Relaxed structures from a DFT study of Cu on Zn's site at the perfect screw dislocation in ZnSe (F-43m)

They can include metastable forms and reference structures, such as a clean host or a free molecule. Learned potentials proposed many of the starting structures, and made any amorphous part.

Carriers that the clean core traps (288 Se and 288 Zn atoms, charge -2), relaxed in r2SCAN:
576
Lattice="21.2817 -19.6264 2.0022 20.5827 19.6264 -2.0039 0 0 16.0278" pbc="T T T"
Zn 30.058 10.234 -0.958
Se 13.79 9.339 -0.814
Zn 13.805 6.883 -0.693
Se 27.722 9.468 -0.741
Zn 16.105 10.156 -0.652
Se 16.102 12.606 -0.659
Se 20.757 9.393 -0.562
Zn 23.064 10.238 -0.588
Zn 25.375 13.526 -0.626
Se 18.458 6.091 -0.52
Se 25.412 6.187 -0.538
Zn 20.761 6.94 -0.485
Se 23.062 12.692 -0.544
Zn 18.407 13.446 -0.543
Zn 25.418 3.744 -0.357
Se 18.39 15.896 -0.411
Zn 20.685 16.746 -0.368
Se 23.136 2.876 -0.27
Zn 18.482 3.639 -0.334
Se 20.605 19.194 -0.104
Se 20.954 -0.432 0.066
Zn 16.345 0.345 0.063
Zn 23.23 0.436 0.062
Se 14.083 -0.512 0.167
Se 27.824 -0.378 0.157
Zn 21.034 -2.88 0.33
Se 5.661 2.921 0.305
Se 25.705 -3.644 0.429
Zn 35.914 3.581 0.432
Zn 14.105 -2.933 0.542
Zn 28.035 -2.854 0.542
Se 33.611 2.724 0.643
Zn 7.932 3.797 0.58
Se 7.963 6.225 0.712
Se 30.399 -6.938 0.806
Zn 11.802 -6.17 0.909
Se 11.799 -3.732 0.937
Zn 31.243 6.937 0.904
Se 32.731 -3.732 1.029
Se 10.295 9.392 0.955
Se 31.227 9.392 1.009
Zn 32.734 -6.17 1.056
Zn 10.31 6.937 1.06
Se 9.467 -6.938 1.159
Zn 12.624 10.171 1.161
Se 12.679 2.724 1.32
Se 14.968 6.048 1.344
Se 28.895 6.225 1.252
Zn 26.552 10.277 1.282
Zn 14.933 13.421 1.334
Zn 7.104 -2.853 1.422
Zn 35.038 -2.931 1.424
Zn 28.863 3.798 1.384
Se 17.274 9.345 1.367
Se 24.239 9.442 1.409
Zn 19.581 10.189 1.437
Se 26.554 12.729 1.354
Se 4.774 -3.643 1.536
Zn 14.98 3.581 1.531
Se 21.937 6.14 1.529
Zn 17.277 6.889 1.462
Zn 24.238 6.991 1.466
Se 19.579 12.643 1.459
Zn 21.885 13.487 1.471
Se 21.863 15.941 1.615
Se 19.671 2.831 1.702
Se 26.592 2.92 1.66
Zn 21.96 3.691 1.712
Se 35.015 -0.511 1.798
Se 6.893 -0.377 1.809
Zn 37.277 0.346 1.901
Zn 2.299 0.436 1.903
Zn 19.789 0.39 2.043
Se 17.515 -0.474 2.089
Se 24.395 -0.395 2.098
Zn 12.789 0.288 2.078
Zn 26.652 0.499 2.11
Zn 8.999 0.633 2.235
Se 20.021 -16.795 2.266
Zn 22.31 -15.935 2.256
Zn 4.486 3.744 2.321
Se 22.287 -13.486 2.44
Se 22.213 -3.686 2.354
Zn 17.566 -2.919 2.367
Zn 24.516 -2.846 2.4
Se 37.123 2.779 2.383
Zn 17.626 -12.737 2.506
Zn 24.587 -12.635 2.501
Zn 19.93 -9.437 2.532
Se 19.929 -6.983 2.51
Zn 22.233 -6.14 2.498
Se 15.274 -3.764 2.537
Se 15.318 -13.579 2.624
Se 17.624 -10.281 2.602
Se 24.589 -10.184 2.56
Se 26.904 -6.898 2.614
Zn 15.282 -6.207 2.636
Se 29.237 -3.632 2.603
Se 9.143 3.007 2.607
Zn 26.901 -9.35 2.686
Se 31.708 -0.453 2.743
Zn 32.455 3.626 2.743
Zn 12.974 -9.455 2.807
Zn 29.233 -6.094 2.771
Se 12.967 -7.007 2.882
Se 32.409 6.086 2.861
Zn 10.648 -2.851 2.969
Zn 31.581 -2.852 3.004
Zn 30.058 10.234 3.049
Se 33.899 -7.007 3.089
Se 11.477 6.086 3.11
Zn 8.302 -6.094 3.2
Se 10.776 -0.451 3.231
Zn 11.523 3.626 3.227
Se 13.79 9.339 3.193
Zn 13.805 6.883 3.314
Zn 27.716 7.024 3.277
Se 27.722 9.468 3.266
Se 16.102 12.607 3.348
Se 36.207 -3.763 3.436
Se 8.306 -3.631 3.369
Se 30.074 3.007 3.363
Se 20.757 9.393 3.445
Zn 16.105 10.156 3.355
Zn 23.064 10.238 3.419
Zn 25.375 13.526 3.381
Se 18.458 6.091 3.487
Se 25.412 6.187 3.469
Zn 20.761 6.94 3.522
Se 23.062 12.692 3.463
Zn 18.407 13.446 3.464
Zn 38.499 -2.919 3.605
Zn 3.584 -2.846 3.572
Se 16.19 2.779 3.588
Se 18.39 15.896 3.597
Zn 20.685 16.746 3.639
Zn 29.929 0.634 3.732
Se 23.135 2.876 3.737
Zn 18.482 3.639 3.673
Zn 25.418 3.744 3.651
Se 38.448 -0.474 3.882
Se 3.464 -0.394 3.875
Zn 33.722 0.29 3.894
Zn 40.722 0.39 3.928
Zn 5.722 0.499 3.862
Se 20.605 19.194 3.903
Se 20.954 -0.432 4.073
Zn 16.345 0.345 4.071
Zn 23.23 0.436 4.069
Se 23.486 -16.75 4.238
Se 14.083 -0.512 4.174
Se 27.824 -0.378 4.162
Zn 18.832 -15.988 4.301
Zn 21.034 -2.88 4.337
Se 5.661 2.921 4.312
Se 18.739 -3.73 4.38
Se 25.706 -3.643 4.436
Zn 35.912 3.581 4.44
Se 18.808 -13.535 4.489
Se 25.761 -13.439 4.506
Zn 21.11 -12.686 4.454
Se 21.106 -10.233 4.531
Se 23.412 -6.935 4.513
Zn 18.756 -6.181 4.512
Zn 14.105 -2.933 4.549
Zn 28.035 -2.853 4.549
Zn 16.454 -9.471 4.621
Zn 23.413 -9.388 4.556
Se 16.452 -7.02 4.629
Zn 25.723 -6.101 4.594
Se 33.611 2.723 4.65
Zn 7.932 3.797 4.587
Zn 14.154 -12.743 4.661
Zn 28.065 -12.602 4.698
Se 28.072 -10.158 4.709
Se 7.963 6.225 4.719
Se 14.139 -10.288 4.783
Se 30.399 -6.938 4.813
Zn 30.407 -9.392 4.925
Zn 11.802 -6.17 4.916
Se 11.799 -3.732 4.944
Zn 31.243 6.937 4.912
Se 32.731 -3.733 5.035
Se 10.294 9.392 4.962
Se 31.227 9.392 5.017
Zn 32.734 -6.17 5.063
Zn 10.31 6.937 5.067
Se 9.467 -6.938 5.165
Zn 12.624 10.171 5.168
Se 12.679 2.724 5.327
Se 28.895 6.225 5.26
Zn 26.552 10.277 5.289
Zn 14.933 13.42 5.341
Zn 7.104 -2.853 5.429
Zn 35.038 -2.932 5.431
Zn 28.864 3.797 5.391
Se 14.968 6.048 5.351
Se 17.274 9.345 5.374
Se 24.239 9.442 5.416
Zn 19.581 10.189 5.444
Se 26.554 12.729 5.361
Se 4.774 -3.643 5.543
Zn 14.98 3.581 5.537
Se 21.937 6.14 5.536
Zn 17.277 6.89 5.469
Zn 24.238 6.991 5.474
Se 19.579 12.643 5.466
Zn 21.885 13.487 5.478
Se 21.863 15.941 5.622
Se 19.671 2.831 5.709
Se 26.592 2.921 5.667
Zn 21.96 3.691 5.719
Se 35.016 -0.512 5.805
Se 6.893 -0.377 5.816
Zn 37.278 0.346 5.908
Zn 2.299 0.436 5.91
Se 17.515 -0.474 6.096
Se 24.395 -0.395 6.105
Zn 12.789 0.288 6.085
Zn 19.789 0.39 6.05
Zn 26.653 0.5 6.116
Zn 8.999 0.633 6.242
Se 20.021 -16.795 6.273
Zn 22.31 -15.935 6.263
Zn 4.486 3.744 6.328
Se 22.287 -13.486 6.447
Se 22.212 -3.686 6.361
Zn 17.566 -2.919 6.374
Zn 24.516 -2.847 6.407
Se 37.123 2.779 6.39
Zn 17.626 -12.737 6.513
Zn 24.587 -12.635 6.508
Zn 19.93 -9.437 6.539
Se 19.929 -6.983 6.517
Zn 22.234 -6.14 6.505
Se 15.274 -3.764 6.544
Se 15.318 -13.578 6.631
Se 17.624 -10.281 6.609
Se 24.589 -10.184 6.567
Se 26.904 -6.898 6.621
Zn 15.282 -6.207 6.643
Se 29.238 -3.631 6.61
Se 9.143 3.007 6.614
Zn 26.901 -9.35 6.693
Se 31.71 -0.452 6.75
Zn 32.456 3.625 6.749
Zn 12.974 -9.455 6.814
Zn 29.234 -6.093 6.778
Se 12.967 -7.007 6.889
Se 32.409 6.085 6.868
Zn 10.648 -2.851 6.976
Zn 31.582 -2.851 7.011
Se 33.899 -7.007 7.096
Se 11.477 6.086 7.117
Zn 30.058 10.234 7.056
Zn 8.302 -6.094 7.207
Se 10.776 -0.451 7.238
Zn 11.523 3.626 7.234
Se 13.79 9.338 7.2
Zn 13.805 6.883 7.321
Zn 27.716 7.024 7.283
Se 27.722 9.468 7.272
Se 36.207 -3.764 7.443
Se 8.306 -3.631 7.375
Se 30.075 3.006 7.37
Zn 16.105 10.156 7.362
Zn 23.064 10.238 7.426
Se 16.102 12.607 7.355
Zn 25.375 13.526 7.388
Se 18.458 6.091 7.494
Se 25.412 6.187 7.476
Zn 20.761 6.94 7.529
Se 20.757 9.393 7.452
Se 23.062 12.692 7.47
Zn 18.407 13.446 7.471
Zn 38.499 -2.919 7.612
Zn 3.584 -2.846 7.579
Se 16.19 2.779 7.595
Se 18.389 15.896 7.604
Zn 20.685 16.746 7.646
Zn 29.93 0.633 7.739
Se 23.136 2.876 7.744
Zn 18.482 3.639 7.68
Zn 25.418 3.744 7.658
Se 38.448 -0.474 7.889
Se 3.464 -0.394 7.882
Zn 33.724 0.289 7.9
Zn 40.722 0.39 7.935
Zn 5.722 0.499 7.869
Se 20.605 19.194 7.91
Se 20.954 -0.432 8.08
Zn 16.345 0.345 8.078
Zn 23.23 0.436 8.076
Se 23.486 -16.75 8.245
Se 14.083 -0.512 8.181
Se 27.824 -0.377 8.169
Zn 18.832 -15.988 8.308
Zn 21.034 -2.88 8.345
Se 5.661 2.921 8.319
Se 18.739 -3.73 8.387
Se 25.706 -3.643 8.443
Zn 35.913 3.581 8.446
Se 18.808 -13.535 8.496
Se 25.761 -13.439 8.513
Zn 21.11 -12.686 8.461
Se 21.106 -10.233 8.538
Se 23.412 -6.935 8.52
Zn 18.756 -6.181 8.519
Zn 16.454 -9.471 8.628
Zn 23.413 -9.388 8.563
Se 16.452 -7.02 8.636
Zn 25.723 -6.101 8.601
Zn 14.105 -2.933 8.556
Zn 28.036 -2.852 8.556
Zn 7.932 3.797 8.594
Zn 14.154 -12.743 8.668
Zn 28.065 -12.602 8.705
Se 28.072 -10.158 8.716
Se 33.612 2.723 8.657
Se 7.963 6.225 8.726
Se 14.139 -10.288 8.79
Se 30.399 -6.938 8.819
Zn 30.407 -9.392 8.932
Zn 11.802 -6.17 8.923
Zn 31.243 6.937 8.919
Se 11.799 -3.732 8.951
Se 32.731 -3.733 9.042
Se 10.294 9.392 8.969
Se 31.227 9.392 9.023
Zn 32.734 -6.17 9.07
Zn 10.31 6.937 9.074
Se 9.467 -6.938 9.172
Zn 12.624 10.171 9.175
Se 12.679 2.724 9.334
Se 28.895 6.225 9.267
Zn 26.552 10.277 9.296
Zn 14.933 13.42 9.348
Zn 7.104 -2.853 9.436
Zn 35.037 -2.932 9.438
Zn 28.864 3.797 9.397
Se 14.968 6.048 9.358
Se 17.274 9.345 9.381
Se 24.239 9.442 9.423
Se 26.554 12.729 9.368
Zn 14.98 3.581 9.544
Se 21.937 6.14 9.543
Zn 17.277 6.889 9.476
Zn 24.238 6.991 9.481
Zn 19.581 10.189 9.451
Se 19.579 12.643 9.473
Zn 21.885 13.487 9.485
Se 4.774 -3.643 9.55
Se 21.863 15.941 9.629
Se 19.671 2.831 9.716
Se 26.593 2.921 9.674
Zn 21.96 3.691 9.726
Se 35.016 -0.512 9.812
Se 6.893 -0.377 9.823
Zn 37.278 0.346 9.915
Zn 2.298 0.436 9.917
Se 17.515 -0.474 10.103
Se 24.396 -0.395 10.112
Zn 12.789 0.289 10.092
Zn 19.789 0.39 10.057
Zn 26.654 0.499 10.124
Zn 8.999 0.633 10.249
Se 20.021 -16.795 10.28
Zn 22.31 -15.935 10.27
Zn 4.486 3.744 10.335
Se 22.213 -3.686 10.368
Zn 17.566 -2.919 10.381
Zn 24.516 -2.846 10.414
Se 37.123 2.779 10.397
Se 22.287 -13.486 10.454
Zn 17.626 -12.737 10.52
Zn 24.587 -12.635 10.515
Zn 19.93 -9.437 10.546
Se 19.929 -6.983 10.524
Zn 22.234 -6.139 10.512
Se 15.318 -13.578 10.638
Se 17.624 -10.281 10.616
Se 24.589 -10.184 10.574
Se 26.904 -6.897 10.628
Zn 15.282 -6.207 10.65
Se 15.274 -3.764 10.551
Se 29.238 -3.631 10.616
Se 9.143 3.007 10.621
Zn 26.901 -9.35 10.7
Zn 12.974 -9.455 10.821
Zn 29.233 -6.093 10.785
Se 31.709 -0.452 10.756
Zn 32.456 3.625 10.756
Se 12.967 -7.007 10.896
Se 32.41 6.085 10.875
Zn 10.648 -2.851 10.983
Zn 31.581 -2.851 11.018
Se 33.899 -7.007 11.103
Se 11.477 6.086 11.124
Zn 30.058 10.234 11.063
Zn 8.302 -6.094 11.214
Se 10.776 -0.451 11.245
Zn 11.523 3.626 11.241
Se 13.79 9.338 11.207
Zn 13.805 6.883 11.328
Zn 27.716 7.024 11.29
Se 27.722 9.468 11.279
Se 8.306 -3.631 11.383
Se 30.075 3.006 11.377
Zn 16.105 10.156 11.369
Zn 23.064 10.238 11.433
Se 16.102 12.606 11.362
Zn 25.375 13.526 11.395
Se 36.206 -3.764 11.45
Se 18.458 6.091 11.501
Se 25.412 6.187 11.483
Zn 20.761 6.94 11.536
Se 20.757 9.393 11.458
Se 23.062 12.692 11.476
Zn 18.407 13.446 11.478
Zn 38.498 -2.919 11.619
Zn 3.584 -2.846 11.586
Se 16.19 2.779 11.602
Se 18.39 15.896 11.61
Zn 29.93 0.633 11.746
Zn 18.482 3.639 11.687
Zn 25.418 3.744 11.665
Zn 20.685 16.746 11.653
Se 23.136 2.876 11.751
Se 38.447 -0.474 11.897
Se 3.464 -0.394 11.889
Zn 33.724 0.29 11.907
Zn 40.722 0.39 11.942
Zn 5.722 0.499 11.876
Se 20.605 19.194 11.917
Se 20.955 -0.432 12.087
Zn 16.344 0.345 12.084
Zn 23.231 0.435 12.083
Se 14.083 -0.512 12.188
Se 27.825 -0.377 12.177
Se 23.486 -16.75 12.252
Zn 18.832 -15.988 12.315
Se 5.661 2.921 12.326
Se 18.739 -3.73 12.394
Zn 21.034 -2.88 12.351
Se 18.808 -13.535 12.503
Se 25.761 -13.439 12.52
Zn 21.11 -12.686 12.468
Se 21.106 -10.233 12.545
Se 23.412 -6.934 12.527
Zn 18.756 -6.181 12.526
Se 25.706 -3.643 12.45
Zn 35.913 3.581 12.453
Zn 16.454 -9.471 12.635
Zn 23.413 -9.388 12.57
Se 16.452 -7.02 12.643
Zn 25.723 -6.101 12.608
Zn 14.105 -2.933 12.563
Zn 28.036 -2.852 12.563
Zn 7.932 3.797 12.601
Zn 14.154 -12.743 12.675
Zn 28.065 -12.603 12.712
Se 28.072 -10.158 12.723
Se 33.612 2.723 12.664
Se 7.963 6.225 12.733
Se 14.139 -10.288 12.797
Se 30.399 -6.938 12.826
Zn 30.407 -9.393 12.939
Zn 11.802 -6.17 12.93
Zn 31.243 6.937 12.925
Se 11.799 -3.732 12.958
Se 32.731 -3.733 13.049
Se 10.294 9.392 12.976
Se 31.227 9.392 13.03
Zn 32.734 -6.171 13.077
Zn 10.31 6.937 13.081
Se 9.467 -6.938 13.179
Zn 12.624 10.171 13.182
Se 12.679 2.724 13.341
Se 28.895 6.225 13.273
Zn 26.552 10.277 13.303
Zn 7.104 -2.853 13.443
Zn 35.037 -2.931 13.445
Zn 28.864 3.797 13.404
Se 14.968 6.048 13.365
Se 17.274 9.345 13.387
Se 24.239 9.442 13.43
Se 26.554 12.729 13.375
Zn 14.933 13.42 13.355
Se 21.937 6.14 13.549
Zn 17.277 6.889 13.483
Zn 24.238 6.991 13.487
Zn 19.581 10.189 13.458
Se 19.579 12.643 13.48
Zn 21.885 13.487 13.492
Se 4.774 -3.643 13.557
Zn 14.98 3.581 13.552
Se 21.863 15.94 13.636
Se 19.671 2.831 13.723
Se 26.593 2.92 13.681
Zn 21.96 3.691 13.733
Se 35.014 -0.512 13.82
Se 6.893 -0.377 13.83
Zn 37.277 0.346 13.922
Zn 2.299 0.436 13.924
Se 17.515 -0.474 14.11
Se 24.396 -0.394 14.119
Zn 12.789 0.288 14.099
Zn 19.789 0.39 14.064
Zn 26.655 0.499 14.133
Se 20.022 -16.795 14.287
Zn 22.31 -15.935 14.276
Zn 8.999 0.633 14.256
Zn 4.486 3.744 14.342
Se 22.213 -3.686 14.375
Zn 17.566 -2.919 14.388
Zn 24.516 -2.846 14.42
Se 37.123 2.779 14.403
Se 22.287 -13.486 14.461
Zn 17.626 -12.737 14.527
Zn 24.587 -12.635 14.522
Se 19.929 -6.983 14.531
Zn 22.234 -6.139 14.519
Se 15.318 -13.578 14.645
Se 17.624 -10.281 14.623
Se 24.589 -10.184 14.581
Zn 19.93 -9.437 14.553
Se 26.904 -6.898 14.635
Se 15.274 -3.764 14.558
Se 29.238 -3.632 14.623
Se 9.143 3.007 14.628
Zn 26.901 -9.35 14.706
Zn 15.282 -6.207 14.656
Zn 12.974 -9.455 14.828
Zn 29.234 -6.094 14.792
Se 31.708 -0.454 14.765
Zn 32.456 3.625 14.763
Se 12.967 -7.007 14.903
Se 32.41 6.085 14.882
Zn 10.648 -2.851 14.99
Zn 31.581 -2.853 15.025
Se 33.899 -7.007 15.11
Se 11.477 6.086 15.131
Zn 8.302 -6.094 15.221
Zn 11.523 3.626 15.248
Se 10.776 -0.451 15.252
Zn 27.716 7.024 15.297
Se 8.306 -3.631 15.389
Se 30.075 3.007 15.384
Se 36.206 -3.764 15.457
Zn 38.498 -2.919 15.626
Zn 3.584 -2.846 15.593
Se 16.19 2.779 15.609
Zn 29.929 0.634 15.753
Se 38.447 -0.474 15.903
Se 3.464 -0.394 15.896
Zn 33.72 0.292 15.916
Zn 40.721 0.39 15.949
Zn 5.722 0.499 15.883
Se 23.486 -16.75 16.259
Zn 18.833 -15.988 16.322
Se 18.739 -3.73 16.401
Se 18.808 -13.535 16.51
Se 25.761 -13.439 16.527
Zn 21.11 -12.686 16.475
Se 23.412 -6.935 16.534
Zn 18.756 -6.181 16.533
Se 21.106 -10.233 16.552
Zn 16.454 -9.471 16.642
Zn 23.413 -9.388 16.577
Se 16.452 -7.02 16.65
Zn 25.723 -6.101 16.615
Zn 14.154 -12.744 16.682
Zn 28.065 -12.603 16.719
Se 28.072 -10.158 16.73
Se 14.139 -10.288 16.804
Zn 30.407 -9.393 16.946
